According to DFT (PBEsol), CuIn$_4$AuSn$_4$ (space group #5) (-0.75% biaxial strain in the (001) plane) (remark: doubtful: the k-mesh, or the interpolation on it, may be too coarse) has a density of states N(E) averaged over approximately E$_F$ ± 0.2 eV of 0.391 states/eV per atom.

According to DFT (PBE), NaAlAsI (space group Fmmm) (-0.5% biaxial strain in the (010) plane) has a calculated lowest direct band-gap energy E$_{dir}$ of 1.372 eV.

At the PBE+D3(BJ) level, MgBrI (space group P3m1) shows an average volume per atom of 29.9 Å3/atom.

At the DFT-LDA level, NiCuAl$_4$ (space group #123) shows a density of states N(E) averaged over approximately E$_F$ ± 0.2 eV of 0.362 states/eV per atom.

According to DFT (PBE), MoFe$_2$B$_4$ (space group #71) has a density of states N(E) averaged over approximately E$_F$ ± 0.2 eV of 0.527 states/eV per atom, a spin polarization around the Fermi energy of -63.67 % and a largest on-site spin moment of 0.711 Bohr magnetons.

At the DFT (PBE) level, BaSrRu$_2$O$_6$ (space group #44) (-0.8% biaxial strain in the (001) plane) shows a longest center-to-vertex distance in the Sr coordination polyhedron of 3.189 Å and an out-of-plane strain ε$_⊥$ for the (001) orientation of 0.678 %.

At the WC level, Li$_6$CuAl (space group #187) shows a density of states N(E) averaged over approximately E$_F$ ± 0.2 eV of 0.385 states/eV per atom.

According to DFT (PBEsol), GeHf$_3$O$_8$ (space group #5) has a conduction-band effective mass of 0.71 m₀.